We ran HSE06 hybrid DFT on C4H10CaN2O5 (P-1) and found that its computed VBM–CBM gap is 6.3 eV.
When ScTi$_{2}$NiIr$_{2}$Al$_{3}$ (Amm2, no. 38) is calculated with r2SCAN meta-GGA, the bulk modulus is 166 GPa.
We ran r2SCAN+U on Ba$_{10}$NiTi$_{8}$NbO$_{30}$ (I4/mmm, no. 139) and found that its magnetic moment at the Ni site is 1.41 μ_B.
When LaIr$_{2}$Sn$_{2}$ (I4/mmm, no. 139) is calculated with r2SCAN meta-GGA, the E$_{f}$ is -0.6 eV atom⁻¹.
We ran r2SCAN+U on GaCrWO$_{6}$ (P4$_{2}$nm, no. 102) and found that its closest W–O contact distance is 1.90 angstrom, its closest Ga–O contact distance is 1.95 angstrom and its closest Cr–O contact distance is 1.97 angstrom.
When Fr$_{2}$AcAgCl$_{6}$ (Fm-3m, no. 225) is calculated with r2SCAN+rVV10, the V$_{zz}$(Fr) is 0.00 ×10²¹ V/m², the V$_{zz}$(Ag) is 0.00 ×10²¹ V/m², the V$_{zz}$(Ac) is 0.00 ×10²¹ V/m², the V$_{zz}$(Cl) is 3.40 ×10²¹ V/m², the chlorine electric field gradient (EFG) asymmetry parameter is 0.00 and the magnitude of the Cl quadrupole coupling constant is 6.71 MHz.
When La$_{6}$Ge$_{2}$Te$_{3}$Se (C2/m, no. 12) is calculated with r2SCAN+rVV10, the selenium 4p density of states at the Fermi energy per eV per selenium atom is 0.039.
We ran HSE06 hybrid DFT on YTaPd$_{2}$Sn$_{2}$ (Pmn2$_{1}$, no. 31) and found that its computed smallest valence-to-conduction band separation at the same k-point is 0.64 eV, its computed band-gap energy (incl. SOC) is 0.48 eV and its computed lowest direct bandgap including spin-orbit interaction is 0.65 eV.
We ran r2SCAN meta-GGA on La3Sc (I4/mmm) and found that its V$_{zz}$(Sc) is -1.15 ×10²¹ V/m², its scandium electric field gradient (EFG) asymmetry parameter is 0.00, its magnitude of the Sc quadrupole coupling constant is 6.09 MHz and its Sc NQR frequency ν$_{NQR}$ (highest line) is 1.31 MHz.
We ran r2SCAN meta-GGA on half-Heusler MnPdSb and found that its shear modulus is 29.3 GPa, its Young modulus is 80.2 GPa, its Poisson's ratio (μ) is 0.37, its density ρ is 7.87 g/cm³, its hydrostatic bulk modulus is 103 GPa and its A$_{U}$ is 0.68.
When Ni2Cu2Ga (C2/m) is calculated with r2SCAN meta-GGA, the ε$_{2}$^inter(0.5 eV) is 41, the ε$_{2}$^inter(0.75 eV) is 21, the ε$_{2}$^inter(1 eV) is 21, the ε$_{2}$^inter(1.25 eV) is 19, the ε$_{2}$^inter(1.5 eV) is 18 and the ε$_{2}$^inter(2 eV) is 13.
We ran r2SCAN with spin–orbit coupling on RuAl$_{2}$ (Fddd, no. 70) and found that its energy separation of the spin-split valence bands is 0.00 meV, its valence-band spin-splitting constant is 0.00 eV Å, its spin splitting of the conduction band is 0.00 meV and its coefficient α of the linear-in-k spin splitting in the conduction band is 0.00 eV Å.
When CH$_{6}$N$_{6}$O (P2$_{1}$/c, no. 14) is calculated with r2SCAN+rVV10, the electron DOS effective mass is 12 m_0, the effective density of states in the conduction band at room temperature is 1e+21 cm⁻³, the ΔE to next CB is 0.00 eV, the hole effective mass is 8.4 m_0, the density-of-states mass m$_{d}$* for holes is 6.3 m_0 and the effective density of states at the valence band edge at room temperature is 3.9e+20 cm⁻³.
When MnO(SO$_{4}$) (C2/c, no. 15) is calculated with r2SCAN+U, the second-order elastic constant C$_{11}$ is 120 GPa, the second-order elastic constant C$_{12}$ is 71.4 GPa, the second-order elastic constant C$_{13}$ is 53.4 GPa, the second-order elastic constant C$_{22}$ is 151 GPa, the second-order elastic constant C$_{23}$ is 41.0 GPa and the second-order elastic constant C$_{33}$ is 252 GPa.
When Y$_{5}$AgAl$_{2}$ (I4/mcm, no. 140) is calculated with r2SCAN meta-GGA, the ratio of absorption cross-section to particle volume for a small sphere suspended in water at wavelengths of 400 to 700 nm is 33 μm²/μm³ and the ratio of absorption cross-section to particle volume for a small sphere suspended in water at wavelengths of 700 to 1350 nm is 5.0 μm²/μm³.
We ran r2SCAN meta-GGA on Mg$_{3}$Sb (Pm-3m, no. 221) and found that its number of electrons in occupied 5s states per Sb atom is 1.9, its normalized first moment of the occupied Sb 5s projected density of states about E$_{F}$ is -10.24 eV, its number of electrons in occupied 5p states per Sb atom is 4.7 and its normalized first moment of the occupied Sb 5p projected density of states about E$_{F}$ is -3.82 eV.
When the 119Sn Mössbauer spectrum of Y2Co2Sn (C2/c) is calculated with r2SCAN meta-GGA, the Sn IS vs. CaSnO$_{3}$ or SnO$_{2}$ is 1.63 mm/s, the Mössbauer quadrupole splitting of tin is 0.49 mm/s, the V$_{zz}$(Sn) is -5.87 ×10²¹ V/m² and the tin electric field gradient (EFG) asymmetry parameter is 0.06.
We ran r2SCAN meta-GGA on Cr$_{3}$MnRh$_{4}$ (I4/mmm, no. 139) and found that its density of states at the Fermi level is 0.99 per eV per atom.
We ran r2SCAN meta-GGA on Na$_{2}$Zn(OH)$_{4}$ (P2$_{1}$/c, no. 14) and found that its electron effective mass m$_{e}$* along the b direction is 0.44 m_0, its CB effective mass m$_{e}$* at 15° from the a* direction is 0.46 m_0 and its m$_{e}$* at 15° from c is 0.47 m_0.
We ran r2SCAN+rVV10 on RbBaPaSe$_{4}$ (I4mm, no. 107) and found that its computed VBM–CBM gap is 1.3 eV.
We ran r2SCAN meta-GGA on RbNa$_{4}$Cu$_{3}$F$_{12}$ (Im-3, no. 204) and found that its closest Cu–F contact distance is 1.84 angstrom, its closest Na–F contact distance is 2.26 angstrom and its closest Rb–F contact distance is 3.00 angstrom.
We ran r2SCAN meta-GGA on Ti2Ni2Cu2GaAl (P-4m2) and found that its closest Ni–Al contact distance is 2.54 angstrom, its closest Ti–Ni contact distance is 2.54 angstrom, its closest Ti–Cu contact distance is 2.55 angstrom and its closest Cu–Ga contact distance is 2.56 angstrom.
When BiPdTeO$_{6}$ (P-31c, no. 163) is calculated with HSE06 hybrid DFT, the largest magnitude of the magnetisation integrated over one Pd-centred atomic sphere is 0.58 μ_B.
When MgZn4O5 (P3m1) is calculated with r2SCAN meta-GGA, the second-order elastic constant C$_{11}$ is 209 GPa, the second-order elastic constant C$_{12}$ is 124 GPa, the second-order elastic constant C$_{13}$ is 108 GPa, the second-order elastic constant C$_{33}$ is 205 GPa, the second-order elastic constant C$_{44}$ is 41.1 GPa and the second-order elastic constant C$_{14}$ is -0.4 GPa.